DFT results

1. trigonal LuYO₃ in P3m1, -3% (0001) biaxial strain: PBE wavenumber of the lowest-lying optical phonon at the Brillouin zone centre (negative if imaginary) 114.1 1/cm, ε∞ (isotropic average) 4.464, static refractive index n(0) averaged over directions 2.113, Δn (ne − no) -0.076
2. monoclinic InScY₂N₄ in C2/m, under uniaxial strain of -2.4% in the [001] direction: PBEsol wavenumber of the lowest-lying optical phonon at the Brillouin zone centre (negative if imaginary) 104.7 1/cm, ε∞ (isotropic average) 9.476
3. orthorhombic Zn₂Mg₂SeTe₃ in Pmm2, +3.6% shear deformation between [001] and [010]: PET-MAD-S 1.6 (machine-learned potential) wavenumber of the lowest-lying optical phonon at the Brillouin zone centre (negative if imaginary) 48.78 1/cm
4. AuCu3-type Sn₃Y in Pm3̄m: r2SCAN wavenumber of the lowest-lying optical phonon at the Brillouin zone centre (negative if imaginary) 62.73 1/cm
5. trigonal Se in P3₁21, +3% (0001) biaxial strain: PBE+D3(BJ) wavenumber of the lowest-lying optical phonon at the Brillouin zone centre (negative if imaginary) 117.2 1/cm
6. orthorhombic SnRuPb₂O₆ in Pmm2: MACE-MPA-0 (machine-learned potential) wavenumber of the lowest-lying optical phonon at the Brillouin zone centre (negative if imaginary) -39.67 1/cm
7. orthorhombic SnGeO₄ in Cmmm, (001) in-plane biaxial strain of +1%, no out-of-plane cell relaxation: rigid-ion Morse (force field) wavenumber of the lowest-lying optical phonon at the Brillouin zone centre (negative if imaginary) 160.8 1/cm
8. orthorhombic GeSi₅ in Imm2, at a pressure of 2 GPa: Tersoff (force field) wavenumber of the lowest-lying optical phonon at the Brillouin zone centre (negative if imaginary) 168.7 1/cm